Calculated properties

Formula, Symmetry, System, Theory, Remark, Result
zirconium trisulfide, "P21/m, monoclinic", +2.25% uniaxial strain along [100], GFN1-xTB (tight binding), doubtful: it relaxed to a cell whose proportions differ from the given one's by over 8%, minimum optical phonon frequency ω_min at the Γ point (imaginary modes negative) 77.59 1/cm
In3AlPAs3, Pmm2, -, B3LYP, -, minimum optical phonon frequency ω_min at the Γ point (imaginary modes negative) 53.63 1/cm
Hg2Cu4SiGeS8, "Pm, monoclinic", -0.5% uniaxial strain along [100], r2SCAN, -, minimum optical phonon frequency ω_min at the Γ point (imaginary modes negative) 32.25 1/cm
SrAuPtSi2, I-4m2, -, PBEsol, -, minimum optical phonon frequency ω_min at the Γ point (imaginary modes negative) 51.34 1/cm; phonon-limited in-plane resistivity ρ_ab at 300 K 41.64 uOhm cm; c-axis resistivity due to electron-phonon scattering at 300 K 26.82 uOhm cm; total EPC strength λ 0.834; electron mean free path at 300 K 4.246 nm